Calculated properties

Formula & Symmetry & System & Theory & Remark & Result \\
\hline
rock-salt niobium carbide & - & +3.6% shear strain between [110] and [001] & PBEsol & - & density of states within about 0.2 eV of the Fermi level 0.361 states/eV per atom; mean Fermi velocity 8.061 10⁵ m/s; energy relative to the unstrained cell 7.548 meV/atom; shear stress 6.298 GPa \\
Au-In compound Au5In & #189 & - & TM & - & density of states within about 0.2 eV of the Fermi level 0.302 states/eV per atom \\
calcium copper arsenide (CaCuAs) & #194 & - & LDA & doubtful: the average over energy may be far from the value at the Fermi level itself, and can even change the other way & density of states within about 0.2 eV of the Fermi level 0.176 states/eV per atom \\
LuCuSn & P63mc & - & BEEF-vdW & - & density of states within about 0.2 eV of the Fermi level 0.167 states/eV per atom \\